Simulation summary

Q: What does HSE12 give for Cu7Te (space group Fm-3m)?
A: The density of states within about 0.2 eV of the Fermi level is 0.299 states/eV per atom.

Task: estimate the WC result for Pd3AuInSn (space group P3m1).
Answer: density of states within about 0.2 eV of the Fermi level 0.407 states/eV per atom

Task: estimate the HSE06 result for RuIrCaGe2 (space group I-4m2).
Answer: density of states within about 0.2 eV of the Fermi level 0.353 states/eV per atom

Task: estimate the r2SCAN result for Ca2Ga3 (space group Immm).
Answer: density of states within about 0.2 eV of the Fermi level 0.506 states/eV per atom, Drude plasma energy (mean over directions) 5.275 eV and resistivity times mean free path, ρλ (mean over directions) 14.65 10⁻¹⁶ Ω m²

Q: What does TPSS give for FeCuN (space group P4/nmm)?
A: The density of states within about 0.2 eV of the Fermi level is 0.874 states/eV per atom, the spin polarisation near the Fermi level is -34.30 % and the largest spin moment on one atom is 2.621 μB.

Q: What does r2SCAN give for Th2NBiO (space group P3m1)?
A: The density of states within about 0.2 eV of the Fermi level is 0.135 states/eV per atom.

Q: What does r2SCAN give for NiAs-type CuSn (under biaxial strain of +2% in the (0001) plane)?
A: The density of states within about 0.2 eV of the Fermi level is 0.321 states/eV per atom, the mean Fermi velocity is 12.04 10⁵ m/s and the mean in-plane stress, positive in tension is 3.334 GPa.

Task: estimate the SOGGA11 result for MoNi2Si2 (space group P4/mbm).
Answer: density of states within about 0.2 eV of the Fermi level 0.208 states/eV per atom

Task: estimate the LDA result for Ga2Au2Ba (space group I4/mmm) (uniaxially strained by +2.25% along [001]).
Answer: density of states within about 0.2 eV of the Fermi level 0.569 states/eV per atom, energy relative to the unstrained cell 1.419 meV/atom and uniaxial stress, positive in tension 0.902 GPa

Task: estimate the HSE06 result for Ti2W (space group Cmcm) (remark: doubtful: the k-mesh, or the interpolation on it, may be too coarse).
Answer: density of states within about 0.2 eV of the Fermi level 0.741 states/eV per atom

Q: What does HSE12s give for MoZrC2 (space group R3m)?
A: The density of states within about 0.2 eV of the Fermi level is 0.057 states/eV per atom.

Q: What does HSE12s give for Al3NiCoRu (space group P3m1)?
A: The density of states within about 0.2 eV of the Fermi level is 0.336 states/eV per atom.

Q: What does HSE06 give for RhIr2V (space group P4/mmm) (under biaxial strain of +2% in the (110) plane)?
A: The density of states within about 0.2 eV of the Fermi level is 0.362 states/eV per atom, the mean Fermi velocity is 6.302 10⁵ m/s, the energy relative to the unstrained cell is 24.19 meV/atom and the mean in-plane stress, positive in tension is 13.79 GPa.

Task: estimate the r2SCAN result for ordered NiTe0.25S0.75 (space group Pm).
Answer: density of states within about 0.2 eV of the Fermi level 0.695 states/eV per atom

Q: What does r2SCAN give for Pd4S (space group P-421c) (uniaxially strained by +1% along [110])?
A: The density of states within about 0.2 eV of the Fermi level is 0.504 states/eV per atom, the energy relative to the unstrained cell is 0.541 meV/atom and the uniaxial stress, positive in tension is 1.151 GPa.

Q: What does LDA give for SnTiS3Se (space group Pm) (under 8 GPa pressure)?
A: The density of states within about 0.2 eV of the Fermi level is 0.260 states/eV per atom.